Computed values

Zn3TeS2 in Cc / r2SCAN meta-GGA / rigidity modulus: 32 GPa / modulus of elasticity in tension: 82 GPa
GaCr4C2As in P63/mmc / r2SCAN meta-GGA / magnetic moment per atom: 0.01 μ_B/atom
MoInAuS4 in P1 / r2SCAN+rVV10 / ΔHf: -0.65 eV per atom
SnTl2GeTe4(1 1 0) slab in I-42m / r2SCAN meta-GGA / ionisation energy: 3.92 eV
Fe2GeO5 in I41/amd / r2SCAN+U / rigidity modulus: 71 GPa / modulus of elasticity in tension: 189 GPa
SnFe2Sc in I4/mmm / r2SCAN meta-GGA / ρ: 7.12 g/cc / E_coh per atom: 4.19 eV per atom / N(EF): 0.90 per eV per atom
Be4Ge5Sb6Te in F-43m / r2SCAN meta-GGA / rigidity modulus: 42 GPa / modulus of elasticity in tension: 102 GPa
Sr4ON2 in Pnma / r2SCAN meta-GGA / theoretical Eg^dir: 1.57 eV
GaY2P3 in Imm2 / r2SCAN+rVV10 / atomic volume: 22.0 Å³/atom
B4C(1 3 0) slab in Cmc21 / r2SCAN meta-GGA / ionisation energy: 5.65 eV
GdRuO4 in Pca21, (110) surface / r2SCAN meta-GGA / γ_surf: 1.02 J m-2
NiFe2 in I4/mmm / r2SCAN meta-GGA / rigidity modulus: 41 GPa / modulus of elasticity in tension: 114 GPa